First-principles data

monoclinic Al3GaPSb3 (#6) was studied in r2SCAN, where its Ga4PSb3–Al4PSb3 mixing energy (R3m endmembers as reference) equals 15.92 meV per atom.